First-principles data

r²SCAN predicts that scandium incorporated on the carbon sublattice in orthorhombic Si2CN4 (Aea2) (remark: this charge state isn't settled) has a Bader charge of the Sc atom (defect charge -3) of 1.95 e.
r2SCAN on HSE06 geometries predicts that strontium incorporated on the hafnium sublattice neighboring strontium incorporated on the hafnium sublattice in HfZrO4 (Pc) (polar orthorhombic phase, Hf and Zr in alternate (001) planes, charge -1, spin 1/2, about C1 symmetry, nucleus: O with 1 O at 2.06 Å, 2 Hf at 2.16 to 2.28 Å and 2 Zr at 2.16 to 2.38 Å, 2.06 Å from the atom with the most spin) (remark: this charge is never the stable one; in a test radical the isotropic part was over 25% off the all-electron value) has an isotropic ¹⁷O hyperfine coupling a of -91.1 MHz and an axial ¹⁷O hyperfine coupling b (A∥ = a + 2b) of -59.8 MHz.
HSE06 gives silicon incorporated on the arsenic sublattice in luzonite-type Ga3AlAs4 (ordered structure, atoms exchanged with the bulk elements) (remark: not checked against measurements) a formation energy with Fermi level in mid gap of 1.41 eV, a most stable charge with Fermi level in mid gap of -1 e, a formation energy with Fermi level at valence band top (charge 0) of 2.00 eV and a formation energy with Fermi level at valence band top (charge -1) of 2.24 eV.
HSE06 at r2SCAN's lattice gives oxygen incorporated on the carbon sublattice neighboring oxygen incorporated on the carbon sublattice in beta-SiC (3C structure, net charge +2, Cs-symmetric geometry) a mean distance from O to 3 Si neighbours (for the defect's O with the shorter distance to its nearest Si) of 1.806 Å and a mean distance from O to 3 Si neighbours (for the defect's O with the longer distance to its nearest Si) of 1.861 Å.
LAK on r2SCAN geometries gives an O atom (bonded to 1 In and 2 Ga; 2.60 Å from the defect) at an O vacancy (charge +2; the missing O was bonded to 1 In and 2 Ga; nearest metals Ga at 1.8 Å, Ga at 2.3 Å, In at 2.5 Å, In at 3.1 Å and In at 3.4 Å) in amorphous indium-gallium oxide (1:1 In:Ga) (remark: such values missed their lab check; a learned potential made the glass) a quadrupole coupling C_Q of ¹⁷O of 4.96 MHz.
HSE06 predicts that yttrium incorporated on the aluminum sublattice neighboring a hydrogen interstitial in alpha-Al2O3 (charge 0, spin 1/2, about C1 symmetry, nucleus: O with 4 Al at 1.86 to 1.98 Å and 1 H at 2.01 Å, 2.01 Å from the atom with the most spin) (remark: this charge is never the stable one) has a principal ¹⁷O hyperfine value (smallest in size) of -32.4 MHz, a principal ¹⁷O hyperfine value (middle in size) of -32.5 MHz, a principal ¹⁷O hyperfine value (largest in size) of -63.2 MHz and a core-polarization part of the isotropic ¹⁷O hyperfine coupling of 7.64 MHz.
RPBE on rescaled r2SCAN geometries gives the bound N–vacancy pair, with the vacancy on the Al site, in cubic Ni3Al (Pm-3m) (5-fold Ni-coordinated N, single Ni-on-Al antisite, vacancy formation counted, reference NH3 minus H2 for N, pure Al for the removed atom) (remark: not checked against measurements; run without spin, though r2SCAN would give the crystal moments) a solution energy (without zero-point energy) of 4.09 eV and a solution energy (with zero-point energy from r2SCAN) of 3.70 eV.
RPBE//r2SCAN+rVV10 gives the etch step (*N)(*O)2Si(NH2) + H2O(g) → (*O)2Si(NH2)(OH) + *NH (H2O breaking the Si-N back bond) on amorphous Si2N2O with 1.7 NH2, 3.4 OH and 3.4 NH per nm² (at the Si that starts bonded to O at 1.63, O at 1.64, N at 1.71 and N at 1.72 Å, whose 1.72 Å bond breaks, 1.18 nm² cell) (remark: r2SCAN+rVV10 missed its lab check on barriers; a higher saddle may lie on the way; its edge-sharing tetrahedra may be unusually reactive; one patch of a glass that a learned potential made; one site of one small amorphous model; the surface is metastable, as it has a lower form) an activation barrier (from the adsorbed state) of 1.49 eV, a transition-state energy (relative to the separated reactants) of 1.20 eV and a reverse barrier of 0.66 eV.
ωB97X-D3(BJ) predicts that the ZrCl4···HN(CH3)2 reactant complex on the gas-phase protonolysis pathway to Zr(N(CH3)2)Cl3 + HCl (in the singlet electronic state) has a H-Cl distance (bond that the reaction forms) of 3.06 Å and a H-Cl Mayer bond order (bond that the reaction forms) of 0.00.
ωB97M-V//ωB97X-D3(BJ) gives the gas-phase dissociative electron attachment e⁻ + AlMe2(hmds) → AlMe2 + hmds⁻ (hmds: bis(trimethylsilyl)amido) (remark: not checked against measurements) a thermochemical threshold energy at 0 K of 2.37 eV.
r2SCAN+rVV10 gives Sc adatom on free-standing O-doped 1H-MoSe2 monolayer (one upper-face Se replaced by O) (binding site reached from above, in-plane periodic sheet, 81 atoms per cell excluding the adatom) a highest filled level relative to the vacuum (on the atom's side) of -4.04 eV and a lowest empty level relative to the vacuum (on the atom's side) of -3.76 eV.
DD-PBE0 on HSE06 geometries predicts that iridium incorporated on the gallium sublattice in GaN (charge 0, spin 1, about Cs symmetry, nucleus: Ga with 4 N at 1.91 to 1.95 Å, 3.25 Å from the atom with the most spin, mean of 2 alike) has a quadrupole coupling eQVzz/h of ⁶⁹Ga of -4.64 MHz and a net spin on the atom (in its Voronoi cell) of 0.016 electrons.
HSE06 predicts that a Si vacancy near the interface of HfO2/SiO2 on Si(110) (2.8 Å into the Si from interface 1, the upper (110) face of Si against SiO2, at a site bonded to 4 Si) (remark: one site in one model; one charge is only metastable; includes a wider rearrangement of the stack; this method missed its lab check) has a transition level above valence band of Si (+1/0) of -0.31 eV, a transition level below conduction band of Si (+1/0) of 1.43 eV, a transition level above valence band of amorphous SiO2 (+1/0) of 3.24 eV, a transition level below conduction band of amorphous SiO2 (+1/0) of 4.24 eV, a transition level above valence band of amorphous HfO2 (+1/0) of 2.55 eV and a transition level below conduction band of amorphous HfO2 (+1/0) of 3.00 eV.
BEEF-vdW on rescaled rev-vdW-DF2 geometries predicts that Al-terminated γ-TiAl(110) with one Al atom replaced by Sc at a depth of 5.5 Å (reference cell for Miller indices: 4 atoms) (remark: the same calculation in rev-vdW-DF2 missed its lab check on pure metals) has a substitution energy (Sc taken from solid Sc, Al returned to solid Al) of 1.56 eV.
HSE06-D3(BJ)//r2SCAN+rVV10 with a CCSD(T) cluster correction predicts that the etch step (*O)3SiF + HF(g) → (*O)2SiF2 + *OH (HF breaking the Si-O back bond; biaxially strained by +2%) on OH-terminated SiO2(101) (α-cristobalite, single silanols, 4.9 OH nm⁻²) (1.70 nm² surface cell) (remark: not checked against measurements) has an adsorption energy before reaction (negative if bound) of -0.70 eV and a reaction energy (from the separated reactants to the product) of -0.02 eV.
B2GP-PLYP-D3(BJ)//ωB97X-D3(BJ) predicts that the gas-phase dissociation CrCp(OH) → Cr(OH) + Cp (remark: not checked against measurements) has a bond dissociation energy at 0 K of 3.39 eV.
HISS predicts that N on O's site next to Sn on Ga's site in InGaZnO4 (P2/m) (with its cations ordered, on the O site with 2 Ga + 2 Zn neighbours at a mean 2.03 Å, net spin 1 μB at charge +3 and 0 μB at charge +2) (remark: one charge is never the lowest (negative U); the pair isn't bound at some charges; this method missed its lab check) has a transition level above valence band (+3/+2) of 1.20 eV and a transition level below conduction band (+3/+2) of 2.85 eV.
G0W0@ωB97X-D3(BJ)//ωB97X-D3(BJ) predicts that gaseous AlMe2(OSiMe3) (name: dimethyl(trimethylsiloxo)aluminium) (remark: not checked against measurements) has a binding energy of occupied level 2 (counted from the highest, with levels of like energy grouped) of 10.4 eV, a binding energy of occupied level 3 (counted from the highest, with levels of like energy grouped) of 10.5 eV, a binding energy of occupied level 4 (counted from the highest, with levels of like energy grouped) of 11.9 eV, a binding energy of occupied level 5 (counted from the highest, with levels of like energy grouped) of 12.3 eV, a binding energy of occupied level 6 (counted from the highest, with levels of like energy grouped) of 13.5 eV and a binding energy of occupied level 7 (counted from the highest, with levels of like energy grouped) of 13.8 eV.
r²SCAN gives the H-decorated V_O near the interface between the (001) face of monoclinic HfO2 and amorphous SiO2 (in the amorphous SiO2, 2.0 Å away from interface 1) (remark: one site in one model; a metastable level in HSE06; includes a wider rearrangement of the stack; the same calculation in HSE06 missed its lab check) a transition level above valence band of monoclinic HfO2 (0/-1) of 2.99 eV.
r²SCAN gives InSb (F-43m) with Se on 1.56% of the Sb sites (2.3×10²⁰ cm⁻³) (periodic array of neutral dopants, at the undoped r2SCAN+rVV10 lattice, no spin-orbit coupling) (remark: the same calculation in HSE06 missed its lab check) a rise of the absorption edge (undoped host with as many electrons in rigid bands) of 0.889 eV, an optical effective mass (undoped host with as many electrons in rigid bands) of 0.161 m_e and a unscreened plasma energy (undoped host with as many electrons in rigid bands) of 1.39 eV.
r2SCAN on HSE06 geometries gives zinc incorporated on the lanthanum sublattice in hexagonal La2O3 (P-3m1) (charge +1, spin 1, about Cs symmetry, nucleus: La with 7 O at 2.34 to 2.79 Å, 2.79 Å from the atom with the most spin, mean of 2 alike) (remark: a lower, rearranged state exists) a net spin on the atom (in its Voronoi cell) of -0.006 electrons.
r2SCAN-D4//ωB97X-D3(BJ) predicts that the gas-phase protolysis MoHCp2(OH) + H2O → MoCp2(OH)2 + H2 (remark: the same calculation in ωB97M-V missed its lab check on activation energies) has an activation enthalpy at 298 K (from separated reactants, singlet path) of 163.2 kJ/mol.
r2SCAN+rVV10//rev-vdW-DF2 predicts that the conversion of adsorbed CH3OH to adsorbed CH3O plus adsorbed hydrogen on Ru(10-15) covered beforehand by 2.2 TMM per nm² (1.35 nm² cell, tmm: trimethylenemethane) (remark: the same calculation in rev-vdW-DF2 missed its lab check on clean surfaces' barriers; the layer rearranges into a lower form than its reference; the layer has a lower arrangement that the search missed; counts from the reactant's rearranged layer; the top may be too high, as its layer is in a higher form than the reactant's; the search may have missed a lower arrangement of the layer) has an activation barrier from the adsorbed reactant of 0.56 eV and a reverse activation barrier from the separately adsorbed products of 1.54 eV.
one-shot HSE06 on r2SCAN+rVV10 orbitals and geometries predicts that an m-HfO2 (111) slab in vacuum (P21/c, 6 cation layers) (clean surfaces, 2 La substituting for Hf and 1 O vacancy per 49 Å² cell, dopants in the subsurface (second) cation layer) (remark: not checked against measurements; the k-mesh can miss a band edge) has an ionisation energy (face near the dopants) of 7.04 eV, an ionisation energy (far face) of 7.93 eV, an electron affinity (face near the dopants) of 2.10 eV, an electron affinity (far face) of 2.99 eV and a computed band gap (counting any surface states) of 4.9 eV.
r2SCAN+rVV10 predicts that free-standing wz-ZnO(0001) (bulk space group P6_3mc, thickness of 7 cation layers) (2×2 cell, with 2 × (OH⁻ added on the positive face and H⁺ added on the negative face), doped with 2 N for O and 1 O vacancy per 36 Å² cell, dopants in the middle layers) (remark: not checked against measurements) has a mean change on doping in the bond vectors of cation layer 7 (counted from the polarization's positive face) of 0.03 Å.
r2SCAN+rVV10//rev-vdW-DF2 gives the reaction 9 Cu(acac)2(g) + 18 [Al(CH3)2Cl]2(g) → Cu9Al4(s) + 18 Al(acac)Cl2(g) + 14 Al(CH3)3(g) + 30 CH3(g) (acac: acetylacetonate) (remark: this method missed its lab check, putting depositions too far uphill) an electronic reaction energy of 26.17 eV, a reaction free energy with each gas at 1 bar (200 °C) of -1.94 eV, a reaction free energy with each gas at 1 bar (300 °C) of -7.04 eV and a reaction free energy with each gas at 1 bar (400 °C) of -12.05 eV.
r2SCAN+rVV10//rev-vdW-DF2 gives the reaction TiCpCl3(g) + 7/6 Si3H8(g) → TiSi2(s) + 3/2 SiCl2(g) + 5/2 C2H4(g) + 13/6 H2(g) (remark: this method missed its lab check, putting depositions too far uphill) an electronic reaction energy of 2.85 eV, a reaction free energy with each gas at 1 bar (200 °C) of 0.47 eV, a reaction free energy with each gas at 1 bar (300 °C) of -0.03 eV and a reaction free energy with each gas at 1 bar (400 °C) of -0.53 eV.
r2SCAN with a full core hole gives an O atom (of a hydroxyl; neighbours Ga at 1.86 Å (which has 4 O), In at 2.09 Å (6 O); H at 1.034 Å; 1.03 Å from the defect) at interstitial H (charge +1; as a hydroxyl; nearest metals Ga at 2.5 Å, Ga at 2.5 Å, In at 2.6 Å, Ga at 2.7 Å and In at 3.1 Å) in amorphous In-Ga-Zn oxide (In:Ga:Zn = 2:2:1) (1 eV broadening, energy scale calibrated to ZnO's measured peak) (remark: not checked against measurements; a learned potential made the glass) a peak cross-section of the O K-edge absorption (1st of 4 peaks) of 0.66 Mb, a peak cross-section of the O K-edge absorption (2nd of 4 peaks) of 0.92 Mb, a peak cross-section of the O K-edge absorption (3rd of 4 peaks) of 1.38 Mb and a peak cross-section of the O K-edge absorption (4th of 4 peaks) of 0.66 Mb.
harmonic transition-state theory on rev-vdW-DF2 gives the reaction Ni(iPr-amd)2* → Ni(iPr-amd)* + iPr-amd* on Al/Ni-terminated NiAl(110) precovered with 4.9 C2H5 per nm² (1.64 nm² cell, iPr-amd: N,N'-diisopropylacetamidinate) (remark: this method missed its lab check on clean surfaces' barriers; the barrier may be too high, as the path starts above the reactants' lowest state; may be too fast, as any rise to the separated fragments isn't counted) a log10 of the forward rate constant in s⁻¹ (200 °C) of -20.1, a log10 of the forward rate constant in s⁻¹ (300 °C) of -14.4, a log10 of the forward rate constant in s⁻¹ (400 °C) of -10.3 and a log10 of the reaction probability per collision from the gas (300 °C, if the layer doesn't block it) of -25.9.
RPBE predicts that Mg at the Σ5 (210)[001] symmetric tilt grain boundary of Al (fcc) (segregant areal density 1.12 nm^-2) (remark: the same calculation in r2SCAN missed its lab check) has a segregation energy from its most stable site in bulk Al (negative if bound) (most stable site) of -0.34 eV.
HSE06+D3(BJ)//r2SCAN+rVV10 predicts that Bi cluster with 6 atoms on a free-standing MoS2 single layer containing V_S at one in 16 top S sites (unreacted adsorbed state) (remark: the same calculation in r2SCAN+rVV10 missed its lab check; only one of the forms has an atom in the vacancy; the flat form isn't level) has an energy of the heaped or upright form less the flat-lying form of -3.79 eV.
LAK on r2SCAN geometries gives MgZnO2, Pmc2₁ phase, with 6.25% of Mg replaced by Hf (1.3 × 10^21 cm^-3) (periodically doped ordered alloy, neutral impurities, r2SCAN cell parameters from before doping, excluding SOC) (remark: the same calculation in HSE06 missed its lab check) a computed change in the band gap (undoped host with as many electrons in jellium) of -0.028 eV, a rise of the absorption edge (undoped host with as many electrons in jellium) of 1.556 eV, an optical effective mass (undoped host with as many electrons in jellium) of 0.595 m_e and a unscreened plasma energy (undoped host with as many electrons in jellium) of 2.48 eV.